According to RPBE//rev-vdW-DF2, RhCl(CO)$_2$* dissociation into RhCl(CO)* and CO* on Zn-precovered Rh(111) (15.9 Zn/nm²) (slab area 1.01 × 10⁻¹⁴ cm² per cell) has an apparent activation energy relative to the gas-phase reactant of 0.09 eV and a transition-state destabilization relative to the clean surface, both energies referenced to the gas (positive = less stable) of 1.75 eV.
At the r2SCAN + Kubo-Greenwood on PBEsol geometries level, magnesium atoms randomly occupying aluminum lattice sites in rhodium aluminide (space group Pm$\bar{3}$m) (concentration 24% on the aluminum sublattice, 11.8 per 100 sites overall, frozen ions, orientationally averaged) (remark: over 15% unsure, as the sampled cells differ; the extrapolation to zero broadening is over 20% unsure) shows an electrical resistivity in the T → 0 limit of 6.2 μΩ·cm and a ratio of residual resistivity ρ$_0$ to defect content of 0.53 μΩ cm per % of sites.
According to HSE06-D3(BJ)//r2SCAN+rVV10, the etch step (*N)2(*NH)GeF + HCl(g) → (*N)2GeClF···*NH2 (HCl adding across the Ge-N back bond (to *NH); Ge in place of the reacting Si atom) on β-phase Si$_3$N$_4$ (0001) surface functionalized with NH$_2$ at 6.0 groups/nm² and NH at 6.0 groups/nm² (simulation box with 1.50 nm² in-plane area) (remark: r2SCAN+rVV10 missed its lab check on barriers; a higher saddle may lie on the way; a proton is already shared or passed in the adsorbed state) has a reaction barrier measured from the adsorbed initial state of 1.36 eV.
At the ωB97M-V/SMD//B3LYP-D4 level, the cleavage of the Si–Si bond in the Si cluster model SiH$_2$(SiH$_3$)-SiH$_3$ by aqueous F⁻ (no additional explicit waters, 1 M etchant, associative pathway) (remark: this method missed its lab check; the change with temperature is unreliable; rough, as its top isn't a saddle; with so few waters the barrier may be far off) shows a largest free energy barrier at 80 °C measured from the reactants or any preceding minimum of 51.1 kJ/mol and a per-bond log10 TST rate (rate in s⁻¹) for 1 M etchant at T = 80 °C of 5.3.
According to ωB97M-V/SMD//B3LYP-D4, the reaction of HBr with Cd(OH)(H$_2$O)$_2$–TeH (model compound for CdTe) that cleaves the Cd–Te linkage in aqueous solution (explicit solvation by 3 extra waters, 1 molar etchant in preassociated form, bond from metal to entering group formed first) (remark: this method missed its lab check; the metal has fewer neighbors than in many solids, so may react far more easily than its film; the metal may hold too few waters; ωB97M-V's barriers on metals are below measured ones) has a largest free energy barrier at 25 °C measured from the reactants or any preceding minimum of 48.8 kJ/mol and a base-10 logarithm of the per-bond Eyring rate in s⁻¹ at 25 °C and a pre-associated etchant concentration of 1 mol L⁻¹ of 4.2.
At the DFT (r2SCAN) level, the Sn$_\text{Al}$ defect in B3 aluminium arsenide (in the q = +1 charge state) (remark: such values missed their lab check, which had only other elements; one k-point can split like atoms by about 0.3 eV) shows an Al 2p ΔBE (initial state, defective minus perfect crystal, 11-atom average at 4.1 Å from the defect center) of 0.33 eV.
According to HSE06 ΔSCF, a Si atom (bonded to 1 H at 1.70 Å and 4 Si at 2.34 to 2.52 Å; bonded to the added H; 7.0 Å into the Si from the interface) at interstitial H (charge -1; 8.4 Å into the Si from the interface) in a stack of SiO$_2$ on (110) silicon (remark: atoms' shifts narrowly missed their lab check; one small model of the interface; the frozen core made Si's shifts 12% too large in test molecules) has a Si 2p binding energy minus its mean over interior atoms of the silicon without the defect of -0.46 eV.
At the DFT (r2SCAN) level, decohesion between adjacent (010) planes in zirconium disilicide (space group Cmcm) (C49 structure, axes c < a < b, cut between atomic planes 1.53 Å apart, with Si outermost on both sides) (remark: not checked against measurements) shows a rigid W$_{sep}$ (both faces together, unrelaxed) of 3.91 J/m^2, a critical cleavage stress σ$_c$ for rigid separation of 29.2 GPa, a displacement jump at peak traction of 0.6 Å and a rigid separation energy per cut bond of 0.55 eV.
At the DFT (PBEsol) level, diffusion of the pair of substitutional As and a vacancy on Si sites along the coincidence interface of tetragonal MoSi2(110) with Ta-terminated WC-type TaN(0001) (commensurate 4:9 interface supercell, rotated 0.1°, TaN strained 2.8%/2.5%) (remark: the same calculation in r2SCAN missed its lab check; an idealized interface) shows a ΔE$_{seg}$ (reference: same defect in bulk MoSi$_2$, negative = segregation favored) of -1.27 eV.
According to DFT (r2SCAN), the (Be$_\text{Ga}$ + Ca$_\text{Ga}$) complex in wurtzite gallium mononitride (space group P6$_3$mc) (lowest-energy configuration for each charge state) (remark: the pair may not be bound; not checked against measurements) has a trace of the relaxation volume tensor for q = -2, E$_F$ at the VBM of 4.5 Å^3, a relaxation volume ΔV$_{rel}$ of the -2 charge state, Fermi energy at the conduction band edge of -6.9 Å^3, a change in formation energy per unit tensile biaxial strain in the (001) plane for charge state -2 with the Fermi level at the valence band maximum of -76 meV/%, a strain sensitivity of the defect formation energy under [100] uniaxial tensile stress, signed minimum over orientations (q = -2, Fermi level at VBM) of -31 meV/% and an upper limit over orientations of the formation energy vs. tensile strain slope, uniaxial stress along [100], charge -2, Fermi energy at the valence band edge of -15 meV/%.
According to transition-state theory on RPBE with r2SCAN+rVV10's prefactor, a single Cl adatom on Os(0001) (remark: the same calculation in r2SCAN+rVV10 missed its lab check on barriers; only a scale, as the barrier is under 3 kT) has a jump rate per path along the easiest diffusion direction at 400 °C of 2.7e+11 s⁻¹.
At the LAK on r2SCAN geometries level, an O atom (bonded to 1 In and 3 Ga; 3.76 Å from the defect) at an O vacancy with one H 2.6 Å away (charge -1; as H on metal; the missing O was bonded to 1 In and 2 Ga; the metals nearest to the vacant site are Ga at 1.4 Å, In at 1.9 Å, Ga at 2.1 Å, Zn at 3.1 Å and Ga at 3.4 Å) in a-In–Ga–Zn–O with cation ratio In:Ga:Zn = 1:4:1 (remark: such values missed their lab check; a learned potential made the glass; metals trap two of the electrons, and in HSE06 such forms are almost never as stable as charge +1) shows a nuclear quadrupole coupling constant C_Q of ¹⁷O of -2.21 MHz.